Computed values

Q: What does PBEsol ΔSCF on r2SCAN+rVV10 geometries give for an O atom (in C4H12HfO4; bonded to C and Hf; one of 3 alike) of reacted Hf(OMe)4 (split into C3H9HfO3 (on O) and CH3O (on Si)) on am-SiO2 with a surface F concentration of 4.1 at./nm² (coverage 0.69 × 10¹⁴ cm⁻²) (remark: its lab check passed, but had no case like this; one small patch, and a learned potential made the glass; the surface is metastable, as it has a lower form; other products may be lower)?
A: The core-level O 1s binding energy (from the vacuum level of the adsorbate-free surface, calibrated to one measured line) is 536.95 eV and the core-level O 1s binding-energy shift (relative to the substrate's own line) is -1.83 eV.

Q: What does transition-state theory on ωB97M-V//r2SCAN+rVV10 give for the reaction Ru(tmm)(CO)3 → Ru(tmm)(CO)2* + CO (Ru(tmm)(CO)3 = tricarbonyl(trimethylenemethane)ruthenium) on β-Si3N4(0001) with 6.0 OH and 6.0 NH per nm² (1.50 nm² cell, gas at 10 Pa) (remark: r2SCAN+rVV10 missed its lab check on sticking probabilities; the slab has a lower form; with estimated vibrations)?
A: The log10 of the net rate per site in s⁻¹, ignoring competing reactions (150 °C) is -13.2, the log10 of the net rate per site in s⁻¹, ignoring competing reactions (250 °C) is -10.7, the log10 of the net rate per site in s⁻¹, ignoring competing reactions (350 °C) is -9.0 and the log10 of the net rate per site in s⁻¹, ignoring competing reactions (450 °C) is -7.7.

Task: estimate the r2SCAN-D4//ωB97X-D3(BJ) result for the protolytic ligand substitution of TaF5(g) with HN(CH3)2(g) that produces Ta(N(CH3)2)F4(g) and releases HF(g) (remark: the same calculation in ωB97M-V missed its lab check on transition metals' reaction enthalpies).
Answer: reaction enthalpy at 298 K 55.3 kJ/mol

Task: estimate the r2SCAN+rVV10 result for the reaction O-H* + HfCl4 → O-HfCl3* + HCl at a full inhibitor layer of butylphosphonic acid (bound by BuPO3H2 + OH* → PC4H10O3* + H2O; 3.4 per nm²), less one molecule per cell, on amorphous TiO2 surface with an OH density of 4.1 nm⁻² (cell footprint 1.46 nm²) (remark: not checked against measurements; from a constrained structure, not a true saddle; one patch of a glass that a learned potential made; the products lie above the transition state; the reference layer relaxed to a lower form).
Answer: transition-state energy (relative to the separated reactants) 0.52 eV and shift of the transition-state energy by the inhibitor (inhibited less uninhibited surface, each at its best site) 1.99 eV

Task: estimate the r2SCAN+rVV10 result for the reaction HfCp(NMe2)3 → C11H22HfN3* + H* (by C-H scission; HfCp(NMe2)3 = (cyclopentadienyl)tris(dimethylamido)hafnium) at a full inhibitor layer of 2,2,6,6-tetramethyl-3,5-heptanedione (enol) (bound by Hthd → C11H19O2* + ½ H2; 1.9 per nm²), less one molecule per cell, on clean (0001) facet of Ru (cell footprint 1.57 nm²) (remark: the inhibitors move aside, over an unknown barrier).
Answer: Bader charge of the reacting Ru atom at the transition state 0.06 e, Bader charge of the reacting C atom at the transition state -0.30 e and Bader charge of the reacting H atom at the transition state -0.02 e

Task: estimate the r2SCAN-D4//ωB97X-D3(BJ) result for the gas-phase ion-pair formation e⁻ + SiH(NSi2H6) → Si(NSi2H6)⁺ + H⁻ + e⁻ (remark: not checked against measurements).
Answer: thermochemical threshold energy at 0 K 8.87 eV

Task: estimate the a collision-limit estimate on ωB97M(2)//PBE0-D3(BJ) result for the gas-phase reaction B(hmds)3 → B(hmds)2 + hmds (hmds: bis(trimethylsilyl)amido) (remark: not checked against measurements).
Answer: log10 of an upper bound on the high-pressure rate constant in s⁻¹ (200 °C) -23.7, log10 of an upper bound on the high-pressure rate constant in s⁻¹ (300 °C) -15.2 and log10 of an upper bound on the high-pressure rate constant in s⁻¹ (400 °C) -9.2

Q: What does HSE06 ΔSCF on r2SCAN geometries give for the C-vacancy pair (C_{N}–V_{N}) in zincblende BN (charge 0, atom: C with 4 B at 1.51 to 1.58 Å, part of the defect) (remark: such values missed their lab check)?
A: The core-level C 1s binding-energy shift (relative to C on N's site at charge -1) is 0.97 eV.